Simulation summary

Crystal	Space group	Method	Formation enthalpy [eV per atom]
Ac3Au2Si2	No. 12	DFT (r2SCAN)	-0.79